InVO4(001)/AgBr(110) was studied in r2SCAN+rVV10, where its work of separation equals 0.82 J m⁻², its shortest film–substrate distance equals 2.10 Å and its interfacial dipole equals -0.57 eV.

TiSi2 in contact with ZnS(001) was studied in r2SCAN meta-GGA, where its interfacial energy γ equals 0.86 J m⁻².

Within HSE06 with spin–orbit coupling, the junction between GaAs0.375P0.625 and AlP, strained to GaP (001) is found to have a conduction band offset (AlP relative to GaAs0.375P0.625) of -0.602 eV, a valence band offset (GaAs0.375P0.625 relative to AlP) of 0.916 eV, a calculated band gap of GaAs0.375P0.625 of 1.890 eV and a calculated band gap of AlP of 2.204 eV.

NbRh in contact with InGaAs2(001) was studied in r2SCAN meta-GGA, where its interfacial energy γ equals 0.61 J m⁻².

amorphous Ga1O1.29N0.14 on monolayer MoTe2 was studied in r2SCAN meta-GGA (remark: a learned potential made the glass; this method failed its lab check), where its mass density of the insulator equals 5.039 g/cm^3 and its ε_∞ of the gate dielectric equals 3.616.

Within r2SCAN+rVV10, Pm-3m TiIr3(100) on I41/amd Sn(100) is found to have a work of separation of 3.78 J m⁻², a shortest film–substrate distance of 2.64 Å and a contact potential difference of 1.11 eV.

Ti in place of Pt at the interface of PtSi(001) on Si(001) (0.84×10¹⁴ per cm²) was studied in HSE06 hybrid DFT (remark: an idealized interface; the same calculation in r2SCAN failed its lab check), where its relative energy E_rel at the platinum site in the 4th atomic plane of PtSi (main interface site as reference) equals 0.00 eV and its substitutional impurity energy on the platinum site in the bulk region of PtSi, referenced to the principal interface site equals 0.93 eV.

Within r2SCAN meta-GGA, Os in contact with O-terminated diamond(100) is found to have an interfacial energy γ of 1.18 J m⁻².

NbSi2 in contact with AlN(10-10) was studied in r2SCAN meta-GGA, where its interfacial energy γ equals 2.70 J m⁻².

Cs(100)/TiB2(10-12) was studied in r2SCAN+rVV10, where its work of separation equals 1.27 J m⁻², its shortest film–substrate distance equals 3.11 Å and its contact potential difference equals -3.09 eV.

Pbam Ti9Se2(010) on P-3m1 SrMg2Bi2(0001) was studied in r2SCAN+rVV10 with HSE06 band edges (remark: this method failed a lab check: a barrier's change between two metals on one substrate), where its n-SBH equals 0.36 eV.

the Pt2Si(112)/Li3P(0001) contact was studied in r2SCAN+rVV10 with HSE06 band edges (remark: this method failed a lab check: a barrier's change between two metals on one substrate), where its n-SBH equals 0.15 eV and its p-SBH equals 1.13 eV.

Within r2SCAN+rVV10, the Au(111)/B2O3(01−11) (trigonal boria structure) interface is found to have an interlayer distance at the interface of 2.76 Å.

Within r2SCAN+rVV10, the Mo(110)/ThO2(111) (fluorite structure) interface (remark: this method failed a lab check: a work of adhesion's change between two substrates) is found to have a work of separation of 1.55 J m⁻², a W_adh (upper limit 2 × metal surface energy) of 1.55 J m⁻² and a wetting angle θ of 123 °.

ZrSi2(010)/Sr2GeSe4(100) was studied in r2SCAN+rVV10, where its shortest film–substrate distance equals 2.64 Å and its interfacial dipole equals 0.34 eV.

the GeSe(100)/TlErS2(0001) interface was studied in r2SCAN+rVV10 with HSE06 band edges (remark: 4f levels left out), where its valence band offset (GeSe relative to TlErS2) equals -0.75 eV and its conduction band offset (GeSe relative to TlErS2) equals -1.24 eV.

Fm-3m BaF2(111) on Im-3m W(111) was studied in r2SCAN+rVV10 (remark: this method missed its lab check), where its out-of-plane static permittivity of the film's bulk crystal equals 7.33 and its electronic contribution to the film material's bulk dielectric constant along the normal equals 2.30.

Within r2SCAN+rVV10, Zr2Ni(110)/TiS3(10-1) is found to have a shortest film–substrate distance of 2.37 Å and an interfacial dipole of -1.40 eV.

the junction between SrSn0.75Ge0.25O3 and CaZrO3, strained to SrTiO3 (001) was studied in a dielectric-dependent hybrid with spin–orbit coupling (remark: this method failed a lab check: barrier for electrons), where its conduction band offset (CaZrO3 relative to SrSn0.75Ge0.25O3) equals 2.270 eV.

CuAu(101) on HfO2(111) (baddeleyite structure) was studied in r2SCAN+rVV10 (remark: this method failed a lab check: a work of adhesion's change between two substrates), where its work of separation equals 0.87 J m⁻², its W_adh (upper limit 2 × metal surface energy) equals 0.87 J m⁻² and its wetting angle θ equals 112 °.

Within r2SCAN meta-GGA, crystalline Ta3Hf on amorphous ZrO2 with 4.5 O/nm² between them (remark: a learned potential made the glass) is found to have a Φ_m of the separated electrode of 4.436 eV and a rigid work of separation of 3.395 J m⁻².

BeCu on 6H-SiC(000-1) was studied in r2SCAN meta-GGA, where its interfacial energy γ equals 1.92 J m⁻².

a MoSeTe/CdI2 heterobilayer was studied in HSE06 with r2SCAN's spin-orbit shift, where its calculated band gap of CdI2 equals 3.116 eV and its calculated band gap of MoSeTe equals 1.592 eV.

Within r2SCAN+rVV10, PtAl(110)/ZnTe(110) (remark: this method failed a lab check: work of separation) is found to have a work of separation of 1.23 J m⁻².

Within r2SCAN+rVV10 with HSE06 band edges, the V3B4(110)/CdTe(100) contact (remark: this method failed a lab check: a barrier's change between two metals on one substrate) is found to have an n-SBH of 0.28 eV and a p-SBH of 1.01 eV.

Within r2SCAN+rVV10, SrF2(110)/MgGeP2(100) is found to have a work of separation of 0.31 J m⁻², a shortest film–substrate distance of 1.72 Å and an interfacial dipole of -1.35 eV.

TmIn3(100)/TaON(11-1) was studied in r2SCAN+rVV10 (remark: this method failed a lab check: work of separation), where its work of separation equals 1.76 J m⁻².

a-Ta0.6Si0.4O2.3/Ge was studied in dielectric-dependent PBE0 (remark: a learned potential made the glass; this method failed its lab check), where its calculated band gap of the dielectric equals 6.379 eV.

Within r2SCAN+rVV10, I4/mcm Co2B(110) on P63mc CdS(10-10) is found to have a shortest film–substrate distance of 2.22 Å and an interfacial dipole of 0.09 eV.

Within r2SCAN+rVV10, CuAl2(211)/ferroelectric orthorhombic HfO2(110) is found to have a shortest film–substrate distance of 1.79 Å and an interfacial dipole of 1.56 eV.

a HfSeS/PtSSe heterobilayer was studied in r2SCAN+rVV10 with HSE06 band edges, where its conduction band offset (HfSeS relative to PtSSe) equals -0.796 eV.

TiSe(10-10)/YN(100) was studied in r2SCAN+rVV10 (remark: this method failed a lab check: work of separation), where its work of separation equals 0.62 J m⁻².